First-principles data

Q: What does PBEsol+DMFT give for Ti substituting for Rh in Mg2RhBiO6 (R3) (1 in 4)?
A: The maximum dynamically screened moment of a d shell in the paramagnetic state is 0.017 μB and the maximum short-time (τ = 0) d-shell moment is 1.176 μB.

Task: estimate the PBEsol+DMFT result for a Mo-on-Ti substitution in ordered inverse spinel zinc orthotitanate (1 in 4).
Answer: maximum dynamically screened moment of a d shell in the paramagnetic state 1.745 μB and maximum short-time (τ = 0) d-shell moment 2.125 μB

Task: estimate the PBEsol+DMFT result for Cu4 Fe1 S4 (I-42m, No. 121).
Answer: maximum dynamically screened moment of a d shell in the paramagnetic state 2.734 μB and maximum short-time (τ = 0) d-shell moment 2.954 μB

Q: What does PBEsol+DMFT give for Ge1 Ni1 Pt1 (P4/nmm, No. 129)?
A: The maximum dynamically screened moment of a d shell in the paramagnetic state is 0.007 μB, the maximum short-time (τ = 0) d-shell moment is 0.961 μB and the quasiparticle mass enhancement is 1.118.

Q: What does PBEsol+DMFT give for a Si-on-Ga substitution in Co1 Ga1 Mn2 (F-43m, No. 216) (1 in 8)?
A: The maximum dynamically screened moment of a d shell in the paramagnetic state is 3.328 μB and the maximum short-time (τ = 0) d-shell moment is 3.539 μB.

Q: What does PBEsol+DMFT give for the (010) Ga5 Ni1 Sc6 surface (Cmmm, No. 65) (6.9 Å film)?
A: The maximum dynamically screened moment of a d shell in the paramagnetic state is 0.187 μB, the maximum short-time (τ = 0) d-shell moment is 1.028 μB and the quasiparticle mass enhancement is 1.091.

Q: What does PBEsol+DMFT give for NbRh2Al3 (P4/mmm)?
A: The maximum dynamically screened moment of a d shell in the paramagnetic state is 0.093 μB, the maximum short-time (τ = 0) d-shell moment is 1.710 μB and the quasiparticle mass enhancement is 1.089.

Q: What does PBEsol+DMFT give for a Cr-on-W substitution in WAs2 (tungsten diarsenide) (C2/m, No. 12) (1 in 12)?
A: The maximum dynamically screened moment of a d shell in the paramagnetic state is 1.986 μB and the maximum short-time (τ = 0) d-shell moment is 2.682 μB.

Task: estimate the PBEsol+DMFT result for F4 O1 V2 (P-1, No. 2).
Answer: maximum dynamically screened moment of a d shell in the paramagnetic state 1.960 μB and maximum short-time (τ = 0) d-shell moment 2.129 μB

Q: What does PBEsol+DMFT give for the (110) Au2 Mg1 Mn1 surface (P4/mmm, No. 123) (4.5 Å film)?
A: The maximum dynamically screened moment of a d shell in the paramagnetic state is 3.902 μB and the maximum short-time (τ = 0) d-shell moment is 3.962 μB.

Q: What does PBEsol+DMFT give for a neutral Fe vacancy (site 1 of 3) in Fe5NiB6 (Amm2) (36-atom cell)?
A: The maximum dynamically screened moment of a d shell in the paramagnetic state is 0.748 μB and the maximum short-time (τ = 0) d-shell moment is 1.836 μB.

Task: estimate the PBEsol+DMFT result for Fe3Co5 (I4/mmm).
Answer: maximum dynamically screened moment of a d shell in the paramagnetic state 1.628 μB, maximum short-time (τ = 0) d-shell moment 2.299 μB and quasiparticle mass enhancement 2.732